First-principles data

| compound | space group | case | functional | shortest He-Si distance [Å] | shortest He-Co distance [Å] | distance of He from the nearest ideal Si site [Å] |
|---|---|---|---|---|---|---|
| CoSi2 | Fm-3m | interstitial He, most stable site, He next to 8 Si and 6 Co | r2SCAN | 2.34 | 2.67 | 2.30 |